Computed values

1. TaWS2Se2, atomically thin sheet: HSE06 hybrid DFT density of states within about 0.4 eV of the Fermi level 0.307 states/eV per atom
2. VRu3Si2 [P4/mmm]: DFT (PBEsol) volume 13 Å³/atom
3. LaScGa2 [Fm-3m], (110) surface, 7.5 Å film: r2SCAN meta-GGA mean distance to the nearest neighbour 2.979 Å, distance between the film's outermost nuclei 5.635 Å, shortest distance between two atoms 2.878 Å
4. wurtz-stannite Ag2HgGeS4: MACE-MPA-0 (machine-learned potential) bulk modulus 50 GPa